First-principles data

crystal & symmetry & method & result \\
\hline
tetragonal MgPd3Al2 & No. 123 & r2SCAN & number of electrons in occupied 4d states per Pd atom 9.4; Pd 4d-band center vs. EF (occupied states) -3.84 eV; number of electrons in occupied 3p states per Al atom 2.3; Al 3p-band center vs. EF (occupied states) -4.13 eV \\
Sb4Te2Se & R-3m & r2SCAN+rVV10 & number of electrons in occupied 5p states per Te atom 4.2; Te 5p-band center vs. EF (occupied states) -3.31 eV; number of electrons in occupied 4p states per Se atom 4.5; Se 4p-band center vs. EF (occupied states) -3.62 eV \\
monoclinic Ba6SbP2I3 & No. 12 & r2SCAN+rVV10 & number of electrons in occupied 3p states per P atom 5.0; barycentre of the filled part of the P 3p band referenced to the valence band edge Ev -0.46 eV; number of electrons in occupied 5p states per I atom 5.7; barycentre of the filled part of the I 5p band referenced to the valence band edge Ev -3.56 eV \\
LaY3Pd2 & Pmc21 & r2SCAN & number of electrons in occupied 4d states per Pd atom 9.2; Pd 4d-band center vs. EF (occupied states) -3.45 eV \\
Sr3NiScO6 & C2/c & r2SCAN+U & number of electrons in occupied 3d states per Ni atom 8.1; barycentre of the filled part of the Ni 3d band referenced to the valence band edge Ev -3.59 eV; number of electrons in occupied 3d states per Sc atom 1.3; barycentre of the filled part of the Sc 3d band referenced to the valence band edge Ev -2.77 eV; number of electrons in occupied 2p states per O atom 5.2; barycentre of the filled part of the O 2p band referenced to the valence band edge Ev -2.36 eV \\
orthorhombic V6Mo5Co & No. 71 & r2SCAN & number of electrons in occupied 3d states per V atom 3.9; V 3d-band center vs. EF (occupied states) -1.84 eV; number of electrons in occupied 4d states per Mo atom 5.4; Mo 4d-band center vs. EF (occupied states) -2.33 eV; number of electrons in occupied 3d states per Co atom 7.7; Co 3d-band center vs. EF (occupied states) -2.33 eV \\
monoclinic Y2AlSn & No. 11 & r2SCAN & number of electrons in occupied 5p states per Sn atom 3.1; Sn 5p-band center vs. EF (occupied states) -2.43 eV \\
LiPb2PdO6 & P21/c & r2SCAN & number of electrons in occupied 2p states per O atom 4.9; O 2p-band center vs. EF (occupied states) -4.03 eV \\
orthorhombic copper antimony ditelluride & No. 33 & r2SCAN+rVV10 & number of electrons in occupied 5s states per Te atom 1.8; barycentre of the filled part of the Te 5s band referenced to the valence band edge Ev -11.71 eV; number of electrons in occupied 5p states per Te atom 4.4; barycentre of the filled part of the Te 5p band referenced to the valence band edge Ev -3.26 eV \\
tetragonal LaY2AlC & No. 123 & r2SCAN & number of electrons in occupied 5d states per La atom 2.1; La 5d-band center vs. EF (occupied states) -1.68 eV; number of electrons in occupied 4f states per La atom 0.2; La 4f-band center vs. EF (occupied states) -1.25 eV; number of electrons in occupied 4d states per Y atom 1.8; number of electrons in occupied 3p states per Al atom 2.6 \\
cubic Cu3ZnCr4O12 & No. 204 & r2SCAN+U & number of electrons in occupied 2p states per O atom 5.0; O 2p-band center vs. EF (occupied states) -3.79 eV \\
tetragonal MnCrNbO6 & No. 102 & r2SCAN+U & number of electrons in occupied 3d states per Mn atom 4.7; barycentre of the filled part of the Mn 3d band referenced to the valence band edge Ev -4.56 eV; number of electrons in occupied 3d states per Cr atom 4.0; barycentre of the filled part of the Cr 3d band referenced to the valence band edge Ev -2.22 eV; number of electrons in occupied 4d states per Nb atom 2.5; barycentre of the filled part of the Nb 4d band referenced to the valence band edge Ev -4.58 eV \\
LaInAl & Pnma & r2SCAN & number of electrons in occupied 5p states per In atom 2.1; In 5p-band center vs. EF (occupied states) -2.46 eV; number of electrons in occupied 3p states per Al atom 2.0; Al 3p-band center vs. EF (occupied states) -2.41 eV \\
Y3Ru4Ga4 & I-43m & r2SCAN & number of electrons in occupied 4d states per Y atom 1.9; Y 4d-band center vs. EF (occupied states) -2.22 eV; number of electrons in occupied 4d states per Ru atom 7.4; Ru 4d-band center vs. EF (occupied states) -2.25 eV; number of electrons in occupied 4s states per Ga atom 1.1; Ga 4s-band center vs. EF (occupied states) -6.84 eV \\
tetragonal SrPdAuSn2 & No. 129 & r2SCAN & number of electrons in occupied 4d states per Pd atom 9.4; Pd 4d-band center vs. EF (occupied states) -3.42 eV; number of electrons in occupied 5d states per Au atom 9.7; Au 5d-band center vs. EF (occupied states) -4.82 eV; number of electrons in occupied 5s states per Sn atom 1.6; Sn 5s-band center vs. EF (occupied states) -7.48 eV \\
orthorhombic YNiIn2 & No. 63 & r2SCAN & number of electrons in occupied 4d states per Y atom 2.1; Y 4d-band center vs. EF (occupied states) -2.18 eV; number of electrons in occupied 3d states per Ni atom 8.9; Ni 3d-band center vs. EF (occupied states) -1.70 eV; number of electrons in occupied 5s states per In atom 1.1; In 5s-band center vs. EF (occupied states) -6.02 eV \\
orthorhombic Sr3Au8Sn3 & No. 58 & r2SCAN & number of electrons in occupied 5d states per Au atom 9.8; Au 5d-band center vs. EF (occupied states) -4.59 eV; number of electrons in occupied 5s states per Sn atom 1.6; Sn 5s-band center vs. EF (occupied states) -7.65 eV; number of electrons in occupied 5p states per Sn atom 3.3; Sn 5p-band center vs. EF (occupied states) -3.07 eV \\
tetragonal Cs2PbBr2F2 & No. 139 & r2SCAN+rVV10 & number of electrons in occupied 5p states per Cs atom 6.0; barycentre of the filled part of the Cs 5p band referenced to the valence band edge Ev -7.01 eV; number of electrons in occupied 6s states per Pb atom 1.9; barycentre of the filled part of the Pb 6s band referenced to the valence band edge Ev -5.96 eV; number of electrons in occupied 6p states per Pb atom 0.9; barycentre of the filled part of the Pb 6p band referenced to the valence band edge Ev -3.34 eV \\
monoclinic Bi2MgMnS4Cl2 & No. 12 & r2SCAN & number of electrons in occupied 6s states per Bi atom 1.9; barycentre of the filled part of the Bi 6s band referenced to the valence band edge Ev -10.61 eV; number of electrons in occupied 6p states per Bi atom 2.2; number of electrons in occupied 3d states per Mn atom 5.3; barycentre of the filled part of the Mn 3d band referenced to the valence band edge Ev -2.76 eV; number of electrons in occupied 3p states per S atom 4.8 \\
hexagonal Y3Ti3Rh9Si2 & No. 189 & r2SCAN & number of electrons in occupied 3p states per Si atom 2.7; Si 3p-band center vs. EF (occupied states) -4.57 eV \\
orthorhombic SrAg5In7 & No. 44 & r2SCAN & number of electrons in occupied 4d states per Ag atom 9.8; Ag 4d-band center vs. EF (occupied states) -5.31 eV; number of electrons in occupied 5s states per In atom 1.3; In 5s-band center vs. EF (occupied states) -5.49 eV; number of electrons in occupied 5p states per In atom 2.3; In 5p-band center vs. EF (occupied states) -3.29 eV \\
monoclinic Na2ScInSi4O12 & No. 5 & r2SCAN & number of electrons in occupied 3p states per Si atom 0.9; barycentre of the filled part of the Si 3p band referenced to the valence band edge Ev -4.16 eV; number of electrons in occupied 2p states per O atom 5.1; barycentre of the filled part of the O 2p band referenced to the valence band edge Ev -2.34 eV \\
tetragonal GaV2O6 & No. 102 & r2SCAN+U & number of electrons in occupied 4s states per Ga atom 0.5; barycentre of the filled part of the Ga 4s band referenced to the valence band edge Ev -6.79 eV; number of electrons in occupied 4p states per Ga atom 0.7; barycentre of the filled part of the Ga 4p band referenced to the valence band edge Ev -4.99 eV; number of electrons in occupied 3d states per V atom 2.8; barycentre of the filled part of the V 3d band referenced to the valence band edge Ev -3.84 eV \\
CuScSe2 & C2/m & r2SCAN & number of electrons in occupied 3d states per Cu atom 9.7; barycentre of the filled part of the Cu 3d band referenced to the valence band edge Ev -2.34 eV; number of electrons in occupied 3d states per Sc atom 1.7; number of electrons in occupied 4p states per Se atom 4.8; barycentre of the filled part of the Se 4p band referenced to the valence band edge Ev -3.47 eV \\
tetragonal ordered FeTe0.5Se0.5 & No. 99 & r2SCAN+rVV10 & number of electrons in occupied 3d states per Fe atom 6.6; barycentre of the filled part of the Fe 3d band referenced to the valence band edge Ev -3.42 eV; number of electrons in occupied 5s states per Te atom 1.9; barycentre of the filled part of the Te 5s band referenced to the valence band edge Ev -11.59 eV; number of electrons in occupied 5p states per Te atom 4.5; barycentre of the filled part of the Te 5p band referenced to the valence band edge Ev -3.12 eV \\
Ba4Pd3Au & Pmm2 & r2SCAN & number of electrons in occupied 5p states per Ba atom 6.0; Ba 5p-band center vs. EF (occupied states) -14.08 eV; number of electrons in occupied 4d states per Pd atom 9.7; Pd 4d-band center vs. EF (occupied states) -2.55 eV; number of electrons in occupied 5d states per Au atom 9.8; Au 5d-band center vs. EF (occupied states) -4.82 eV \\
orthorhombic PaNp2O6 & No. 71 & r2SCAN+U & number of electrons in occupied 5f states per Np atom 3.9; Np 5f-band center vs. EF (occupied states) -1.51 eV; number of electrons in occupied 2p states per O atom 4.7; O 2p-band center vs. EF (occupied states) -4.85 eV \\
tetragonal Mg2Pd8Zn & No. 123 & r2SCAN & number of electrons in occupied 4d states per Pd atom 9.5; Pd 4d-band center vs. EF (occupied states) -2.48 eV; number of electrons in occupied 3d states per Zn atom 10; Zn 3d-band center vs. EF (occupied states) -7.02 eV \\
ZnTiWO6 & P-31c & r2SCAN & number of electrons in occupied 3d states per Zn atom 9.9; barycentre of the filled part of the Zn 3d band referenced to the valence band edge Ev -4.06 eV; number of electrons in occupied 3d states per Ti atom 1.9; barycentre of the filled part of the Ti 3d band referenced to the valence band edge Ev -3.18 eV; number of electrons in occupied 5d states per W atom 3.0; barycentre of the filled part of the W 5d band referenced to the valence band edge Ev -4.33 eV \\
cubic Y4Fe7Ge6 & No. 229 & r2SCAN & number of electrons in occupied 4d states per Y atom 2.3; Y 4d-band center vs. EF (occupied states) -2.38 eV; number of electrons in occupied 3d states per Fe atom 6.7; Fe 3d-band center vs. EF (occupied states) -2.20 eV; number of electrons in occupied 4s states per Ge atom 1.4; Ge 4s-band center vs. EF (occupied states) -8.84 eV \\
orthorhombic La2Ni4Zn5 & No. 69 & r2SCAN & number of electrons in occupied 3d states per Zn atom 10; Zn 3d-band center vs. EF (occupied states) -7.37 eV \\
orthorhombic Pb2Sb2S5 & No. 62 & r2SCAN+rVV10 & number of electrons in occupied 6s states per Pb atom 1.9; barycentre of the filled part of the Pb 6s band referenced to the valence band edge Ev -6.78 eV; number of electrons in occupied 6p states per Pb atom 1.5; number of electrons in occupied 5s states per Sb atom 1.8; barycentre of the filled part of the Sb 5s band referenced to the valence band edge Ev -8.27 eV; number of electrons in occupied 5p states per Sb atom 2.4 \\